Calculated properties

Cr₃Ir₁₃ (No. 38) by PET-OMat-S (machine-learned potential) => isotropic shear modulus μ (Hill approximation) 190.8 GPa, VRH Young's modulus 470.5 GPa, VRH Poisson's ratio 0.233, longitudinal sound velocity vl (polycrystalline) 5.290 km s⁻¹, isotropic aggregate VS 3.120 km s⁻¹, Debye characteristic temperature from elastic data 426.4 K
SnReMoS6 (P3m1) by SOGGA => density of states N(E) averaged over approximately EF ± 0.2 eV 0.464 states/eV per atom, spin polarization near the Fermi level 49.21 %, largest on-site spin moment 0.652 μB
FeNi₄PdSb (No. 123), at the lattice parameters of FePt₄PdSb by PBEsol+DMFT => maximum dynamically screened moment of a d shell in the paramagnetic state 2.881 μB, largest equal-time local magnetic moment of any d shell 2.985 μB
AgNiS₂ (No. 194), biaxial ε∥ = +0.75%, (0001) plane by PET-OMat-S (machine-learned potential) => strain-induced change in total energy 0.696 meV atom⁻¹, average in-plane stress (σxx + σyy)/2 (tensile > 0) 0.823 GPa
Co2RhAl4 (R-3m) by DFT (LDA) => calculated band-gap energy 0.00 eV
CdSnAs₂ (No. 40), biaxial ε∥ = -1.5%, (001) plane by hybrid DFT (HSE06) (remark: doubtful) => calculated minimum direct band gap 0.339 eV [experimental value: unstrained CdSnAs2 (chalcopyrite, I-42d): band gap = 0.26 eV]
rock-salt ZnO (Fm-3m), +1.5% uniaxial strain along [001], other dimensions held by hybrid DFT (HSE06) => ⟨dNN⟩ 2.137 angstrom, shortest O–neighbor distance in the first coordination shell 2.137 angstrom, longest O–X distance (X = first-shell neighbor) 2.169 angstrom
Gd3S2F4 (I4/mmm), -3% uniaxial strain along [001] by HSEsol => calculated band-gap energy 0.00 eV
Ru₃Co₂Rh₃ (No. 25), at a pressure of 5 GPa by BEEF-vdW => magnetization M 0.40 μB per atom
RuN₃O₃I (No. 186) by rVV10 => enthalpy of formation -0.19 eV/atom
HfN (No. 189), biaxial ε∥ = +1.5%, (0001) plane by DFT (LDA) => density of states N(E) averaged over approximately EF ± 0.2 eV 0.639 states/eV per atom
C₁₀H₂CuF₁₂O₄ (No. 2), at a pressure of 3 GPa by DFT (LDA) => magnetization M 0.03 μB per atom